Calculated properties

Crystal; Symmetry; Method; Remark; Result
cubic CoSi₂(110) on top of hexagonal NbSi₂(101̄0), coincidence cell 2; -; r2SCAN+rVV10; -; "W_sep 3.23 J m-2; minimum interfacial distance 2.32 Å; work function difference (CoSi₂ minus NbSi₂) 1.37 eV"
V₃Ta on top of SiO₂; -; r2SCAN; a learned potential made the glass; "effective metal work function 3.84 eV; work function of the separated electrode 3.80 eV; unrelaxed work of adhesion 2.30 J m-2"
α-BiNbO₄(010) grown on pyroxene-type BiGaO₃(001); -; r2SCAN+rVV10 with HSE06 band edges; -; "valence band lineup (BiNbO₄ measured from BiGaO₃) -0.466 eV; conduction band lineup (BiNbO₄ measured from BiGaO₃) 0.734 eV"
CuIr on top of Al₂O₃; -; r2SCAN with HSE06 band edges; "a learned potential made the glass; doubtful"; p-type Schottky barrier height 3.85 eV
fcc Pb(100) on top of monoclinic AlNbO₄(201̄), coincidence cell 2; -; r2SCAN+rVV10; this method failed a lab check: work of separation; W_sep 0.308 J m-2
Fm-3m Pd(100) on Ia-3 Lu2O3(110), fit 2; -; r2SCAN+rVV10; this method failed a lab check: work of separation; W_sep 1.53 J m-2
fcc Pt(111) on top of cubic LaMg₂(111), coincidence cell 3; -; r2SCAN+rVV10; -; "W_sep 4.20 J m-2; minimum interfacial distance 2.57 Å; work function difference (Pt minus LaMg₂) 2.62 eV"
Fm-3m Pd(110) on P4/nmm ThOS(001), fit 2; -; r2SCAN+rVV10; -; "minimum interfacial distance 2.48 Å; interface dipole -0.0726 eV"
CdCl2 on HfSSe; -; HSE06 with r2SCAN's spin-orbit shift; -; "calculated band gap of HfSSe 1.41 eV; calculated band gap of CdCl₂ 5.39 eV"
hexagonal Pd₂Si(112̄1) on top of TiSi₂(010) [Fddd]; -; r2SCAN+rVV10; -; "W_sep 2.86 J m-2; minimum interfacial distance 2.32 Å; work function difference (Pd₂Si minus TiSi₂) 0.738 eV"
PdTe₂ contact to monolayer InSe; -; r2SCAN+rVV10; -; "rigid work of separation 0.287 J m-2; sheet-to-surface distance 3.18 Å; work function Φ of the contact 4.79 eV; vacuum level (VL) shift due to the added sheet -0.0416 eV"
Nb₃W on top of ZrO₂; -; r2SCAN; a learned potential made the glass; "work function of the separated electrode 3.91 eV; unrelaxed work of adhesion 3.43 J m-2"
Pnma YScO3(110) on R-3m MgB9N(0001); -; r2SCAN+rVV10 with HSE06 band edges; -; "valence band lineup (YScO₃ measured from MgB₉N) -2.20 eV; conduction band lineup (YScO₃ measured from MgB₉N) 1.75 eV"
film of cubic ScPt(110) on tetragonal PbTiO₃(100); -; r2SCAN+rVV10 with HSE06 band edges; this method failed a lab check: a barrier's change between two metals on one substrate; "n-type Schottky barrier height 0.281 eV; p-type Schottky barrier height 2.58 eV"
cubic Ir(111) on top of hexagonal Li₃P(0001); -; r2SCAN+rVV10; this method failed a lab check: work of separation; W_sep 2.09 J m-2
hexagonal Hf₅Si₃(101̄0) on top of hexagonal CuS(0001), coincidence cell 2; -; r2SCAN+rVV10; -; "W_sep 4.16 J m-2; minimum interfacial distance 2.30 Å; work function difference (Hf₅Si₃ minus CuS) -0.0865 eV"
fcc Cu(111) on top of trigonal PtSe₂(0001); -; r2SCAN+rVV10; -; "W_sep 1.27 J m-2; minimum interfacial distance 2.36 Å; work function difference (Cu minus PtSe₂) 0.0497 eV"
WO₃(1̄01)–Rh(111) interface; -; r2SCAN+rVV10 with HSE06 band edges; -; n-type Schottky barrier height 0.0642 eV
vertical HgI₂/HfNCl heterostructure of monolayers; -; r2SCAN+rVV10 with HSE06 band edges; -; conduction band lineup (HgI₂ measured from HfNCl) 0.188 eV
orthorhombic BiTi₈O₇(010) on top of loellingite FeAs₂(010); -; r2SCAN+rVV10; -; "minimum interfacial distance 2.62 Å; interface dipole -1.78 eV"
δ-NbN(100) on top of cubic CaSe(100); -; r2SCAN+rVV10; this method failed a lab check: work of separation; W_sep 0.845 J m-2
film of C15 NdPt₂(111) on trigonal GeO₂(101̄0); -; r2SCAN+rVV10 with HSE06 band edges; "this method failed a lab check: a barrier's change between two metals on one substrate; 4f levels left out"; "n-type Schottky barrier height 0.320 eV; p-type Schottky barrier height 5.11 eV"
Y₂Si; I4/mmm; r2SCAN+rVV10; -; work of adhesion to the MgO(001) surface from r2SCAN with the rVV10 van der Waals correction 0.80 J m-2
P21/m PbTi3O7(001) on F-43m BAs(111)A, fit 2; -; r2SCAN+rVV10; -; "W_sep 1.44 J m-2; minimum interfacial distance 1.37 Å; interface dipole -0.512 eV"